Calculated properties

Cu₄Fe₂O₅ (copper iron oxide) (Pc)
functional: r²SCAN+U
net spin moment: 0.00 μB per atom

CuAl₂Sn₂P₅ (copper aluminum tin phosphide) (P4̄)
functional: r²SCAN+rVV10
net spin moment: 0.00 μB per atom

YMo₄N₅ (yttrium molybdenum nitride) (Pmma)
functional: r²SCAN+rVV10
net spin moment: 0.00 μB per atom

LaBiZnO4 (P21/m)
functional: r²SCAN+rVV10
net spin moment: 0.00 μB per atom

SrIn2O4 (Cmcm)
functional: r²SCAN
net spin moment: 0.00 μB per atom

MgBO2F (Pbca)
functional: r²SCAN
net spin moment: 0.00 μB per atom

Mn2Ni3Si3 (P21/m)
functional: r²SCAN
net spin moment: 0.76 μB per atom

Th₂Se₃ (thorium selenide) (P4₂/nmc)
functional: r²SCAN
net spin moment: 0.00 μB per atom

FeSeF₇ (R3̄m)
functional: r²SCAN+U+rVV10
net spin moment: 0.00 μB per atom

PdTiO2 (Pmma)
functional: r²SCAN+U
remark: the magnetic order is undecided
net spin moment: 0.07 μB per atom

Ta₃Os₂C₃ (tantalum osmium carbide) (I4/mmm)
functional: r²SCAN
net spin moment: 0.00 μB per atom

RuCuZn2 (Cmcm)
functional: r²SCAN
net spin moment: 0.00 μB per atom